First-principles data

| Compound | Symmetry | Case | lab value | Theory | Remark | γ$_{surf}$ [J/m2] |
|---|---|---|---|---|---|---|
| Cd5SSe4 | R3m | (11-20) surface, 4.3 Å film | - | DFT-PBE | - | 0.22 |
| Pb4SnSe5 | I4/mmm | (110) surface, 6.1 Å film | - | DFT-PBEsol | doubtful | 0.17 |
| CsCNS (100) | Pnma | thickness t = 7.9 Å | - | DFT-r2SCAN | - | 0.13 |
| InY2AlN4 | P3m1 | (11-20) surface, 3.6 Å film | - | PET-OMat-S (machine-learned potential) | - | 0.96 |
| Heusler GaMnCo$_{2}$ (110) | Fm-3m | thickness t = 8.0 Å | - | DFT-PBEsol | - | 2.46 |
| VNbC (010) | P2$_{1}$/m | thickness t = 7.5 Å | - | optB88-vdW | doubtful: it includes the strain energy of another functional's geometry | 3.17 |
| CoNiSi2 | P21 | (001) surface, 4.5 Å film | - | SevenNet-0 (machine-learned potential) | - | 1.04 |
| perovskite calcium manganite (100) | Pnma | thickness t = 10.6 Å | - | SevenNet-l3i5 (machine-learned potential) | not the ground state | 0.93 |
| stishovite (silica) | - | (001)-oriented surface, thickness t = 4.0 Å | SiO2 (amorphous): mean surface energy 0.259 J/m² (296 K, surface in air, HF solution calorimetry) | PBE+D3(BJ) | doubtful: it includes the strain energy of another functional's geometry | 3.23 |
| BiNaTe$_{2}$ (11-20) | R-3m | thickness t = 6.8 Å | - | SevenNet-l3i5 (machine-learned potential) | - | 0.42 |
| HfO2 | P42/nmc | (101) surface, 8.8 Å film | - | DFT-PBEsol | - | 1.22 |
| γ-triphosphorus pentanitride (100) | - | thickness t = 3.9 Å | - | PBE+D4 | - | 2.90 |
| AlInNSb (11-20) | R3m | thickness t = 5.8 Å | - | PET-MAD-S 1.6 (machine-learned potential) | - | 0.48 |
| KC | Immm | (100) surface, 9.3 Å film | - | PBE+D3 | doubtful: it includes the strain energy of another functional's geometry | 0.40 |
| AgNa$_{4}$Cl$_{5}$ (100) | Immm | thickness t = 6.0 Å | - | PET-OMat-S (machine-learned potential) | - | 0.32 |
| PdLi (11-20) | P-6m2 | thickness t = 5.5 Å | - | PET-OMat-S (machine-learned potential) | - | 1.12 |
| HCdOCl (11-20) | P6$_{3}$mc | thickness t = 9.1 Å | - | r2SCAN+rVV10 | doubtful: it includes the strain energy of another functional's geometry | 0.61 |
| WGeSi (100) | C2/m | thickness t = 12.4 Å | - | DFT-PBE | doubtful: it includes the strain energy of another functional's geometry | 1.90 |
| SnGeO$_{4}$ (010) | Cmmm | thickness t = 13.1 Å | - | DFT-PBEsol | - | 1.11 |
| MgO (magnesium oxide) | Fm-3m | (110)-oriented surface, thickness t = 11.9 Å | MgO (Fm-3m): mean surface energy 1 J/m² (298 K, in vacuum or inert gas) | rigid-ion Morse (force field) | - | 2.02 |
| PdAg3 | Pnnm | (100) surface, 10.0 Å film | - | EAM (force field) | - | 1.08 |
| W$_{3}$Ti (100) | C2/m | thickness t = 13.4 Å | - | EAM (force field) | - | 2.19 |
| AgCu2 | P-3m1 | (10-10) surface, 9.3 Å film | - | DFT-PBEsol | - | 1.33 |
| MoGe2 | Pnma | (010) surface, 5.2 Å film | - | PET-MAD-S 1.6 (machine-learned potential) | - | 1.83 |